Crystal	Space group	Functional	Bulk modulus B [GPa]
orthorhombic BiSbSe3	Pnma	r²SCAN+rVV10	30
Te2Y3	Pnma, orthorhombic	DFT-r2SCAN	66